Calculated properties

the gas-phase reaction WF6 + SiCl(OSiH3)3 → WClF5 + SiF(OSiH3)3 (second reactant: a molecular model of a chloride; surface modeled: silica) was studied in PW6B95-D3(BJ)//ωB97X-D3(BJ) (remark: not checked against measurements), where its heat of reaction ΔH at 298 K equals -18.5 kJ mol⁻¹.
An Al atom (in CH3Al; bonded to C, and to 3 Ru of the surface) of reacted AlHMe2 (split into CH4Al (on Ru) and CH3 (on Ru)) on pristine ruthenium (0001) substrate (coverage 0.99 per nm²) was studied in RPBE ΔSCF on r²SCAN+rVV10 geometries (remark: not checked against measurements; other products may be lower), where its core-level Al 2p3/2 binding-energy shift (relative to Al bonded to H and 2 C in gaseous AlHMe2, after adding the adsorbate-free surface's work function) equals -2.61 eV.
An O atom (bonded to 2 In and 2 Zn; 3.66 Å from the defect) at interstitial H (charge +1; as a hydroxyl; nearest metals Zn at 2.4 Å, Zn at 2.5 Å, Zn at 2.6 Å, In at 2.7 Å and Zn at 2.9 Å) in glassy InGaZnO4 was studied in HSE06 on r²SCAN geometries (remark: such values missed their lab check; a learned potential made the glass; includes a lasting rearrangement of the glass; the sign means little, as η is near 1), where its C_Q(¹⁷O) equals -3.38 MHz.
Within DD-r²SCAN, interstitial H in β-Si3N4 (P63/m) (in its lowest form at each charge) (remark: not checked against measurements) is found to have a trap level Et − Ev (1-/1+) of 3.91 eV, a dε(+1/-1)/dP, referenced to the VBM of 7 meV/GPa and a pressure coefficient of EC − ε(+1/-1) of 7 meV/GPa.
S at the Σ5 (210)[001] symmetric tilt grain boundary in bcc Mo (1.13 solute atoms per nm²) was studied in RPBE (remark: the same calculation in r2SCAN missed its lab check), where its most negative segregation energy among the sites, from the most stable site in bulk Mo (negative = attractive) equals -2.40 eV.
Within HSE06 on r²SCAN+rVV10 geometries, a vacancy of O at the 180° domain wall on (100) in polar orthorhombic (Pca21) Hf0.5Zr0.5O2 (with the tetragonal pattern reversed and the polar layers in register, cations ordered in planes that alternate along c, charge +2, defect at (0.25, 0.75, 0.25) of the non-polar parent's cell, 3-fold O site, one defect per 51 Å² of wall) (remark: not checked against measurements; uncorrected for its images' field, which can attract the wall) is found to have an absolute difference in defect energy between the two domains of 0.012 eV.
Within r2SCAN meta-GGA, an O atom (bonded to 1 In and 2 Ga; 2.84 Å from the defect) at interstitial H (charge -1; as H on metal; nearest metals Zn at 1.7 Å, In at 2.0 Å, Ga at 2.5 Å, Zn at 3.0 Å and In at 3.1 Å) in amorphous phase of In-Ga-Zn-O with 4:2:3 cation stoichiometry (remark: not checked against measurements; a learned potential made the glass; usually not the lowest form at this charge; includes a lasting rearrangement of the glass; without the cell's charged background, about 0.2 eV higher per unit of positive charge; with the core hole its sign may differ) is found to have an O 1s binding energy shift without final-state effects, relative to the O average in the defect-free film of 0.28 eV and an O 1s binding energy shift in the initial-state approximation, relative to the same atom without the defect of -0.14 eV.
dissociative ionization of gaseous CHCl2Br into CHClBr + Cl⁺ + 2 e⁻ by electron impact was studied in ωB97M-V//ωB97X-D3(BJ), where its thermochemical threshold at 0 K equals 16.17 eV.